[HSE06+D3] orthorhombic HfSiTe₄ in Cmc2₁: formation enthalpy = -0.5 eV/atom
[r²SCAN] orthorhombic SrCd₅Zn₂ in Immm: formation enthalpy = -0.2 eV/atom